{"compound": "HfTiNb2Si4", "space_group": "Pm", "method": "GGA-PBEsol", "DOS within ~0.2 eV of EF [states/eV per atom]": 0.483}